{"formula": "Zr₃SeTe₅", "sg": "P3m1, trigonal", "xc": "rev-vdW-DF2", "density of states within about 0.2 eV of the Fermi energy [states/eV per atom]": 0.313}
{"formula": "Ti4CdSiC2", "sg": "P-6m2", "xc": "HSE06 hybrid DFT", "lowest zone-center optical phonon frequency (negative if imaginary) [cm-1]": 79.97}
{"formula": "Li4OBr2", "sg": "I4/mmm", "case": "+2% biaxial strain in the (110) plane", "xc": "r2SCAN-L", "average in-plane stress (tensile positive) [GPa]": 1.467}
{"formula": "CoPtNi₆Si₈", "sg": "Pm, monoclinic", "case": "biaxially strained by -2% in the (001) plane", "xc": "r2SCAN meta-GGA", "maximum distance from Ni to its first-shell neighbors [Å]": 2.783, "out-of-plane strain ε⊥ for the (001) orientation [%]": 2.242}
{"formula": "CuReO₄", "sg": "I4₁cd, tetragonal", "xc": "HSE06 hybrid DFT", "atomic volume [Å3/atom]": 16.0}
{"formula": "FeRh2Pt3", "sg": "P3m1", "xc": "optPBE-vdW", "density of states within about 0.2 eV of the Fermi energy [states/eV per atom]": 1.415, "spin polarisation of the electronic states near the Fermi level [%]": 3.20, "maximum atom-resolved spin moment [Bohr magnetons]": 2.707}
{"formula": "ordered In₀.₅Al₀.₅Te", "sg": "R-3m, rhombohedral", "xc": "DFT (PBEsol)", "formation energy [eV/atom]": -0.28}
{"formula": "Bi₆WO₁₂", "sg": "R-3, rhombohedral", "xc": "DFT-LDA", "theoretical energy gap [eV]": 2.28}
{"formula": "HfGa2-type TiAl₂", "case": "biaxially strained by +1.5% in the (001) plane", "xc": "r2SCAN meta-GGA", "theoretical energy gap [eV]": 0.00}
{"formula": "NaCaIrH₆", "sg": "P4₂/mmc, tetragonal", "xc": "MACE-MPA-0 (machine-learned potential)", "Hill shear modulus [GPa]": 29.94, "VRH Young's modulus [GPa]": 73.77, "maximum phonon frequency at Γ (simulation cell) [cm-1]": 2086, "energy relative to the ordered F-43m structure [meV/atom]": 7.205, "Voigt-Reuss-Hill Poisson ratio ν_VRH": 0.232, "aggregate compressional wave velocity VP [km s⁻¹]": 4.335}
{"formula": "InAl₆As₃Sb₄", "sg": "R3m, rhombohedral", "case": "lattice fixed to that of InGa₆As₃Sb₄", "xc": "r2SCAN meta-GGA", "theoretical energy gap [eV]": 0.36}
{"formula": "Cd₂SiGeP₃As", "sg": "P1, triclinic", "xc": "PET-MAD-S 1.6+D3(BJ) (machine-learned potential)", "atomic volume [Å3/atom]": 22.1}